DFT results

Q: What does r2SCAN give for AgHfSi2O7 (No. 5) (at a temperature of 300 K)?
A: The phonon thermal conductivity is 2.2 W m⁻¹ K⁻¹, the monoisotopic lattice thermal conductivity is 2.2 W m⁻¹ K⁻¹, the lattice thermal conductivity at a grain size of 100 nm is 1.9 W m⁻¹ K⁻¹, the lattice thermal diffusivity (D_lat) is 0.96 mm²/s, the constant-volume volumetric heat capacity ρc_v is 2.34 MJ/(m³ K) and the heat-capacity-weighted mean anharmonic linewidth relative to frequency (%) is 4.5.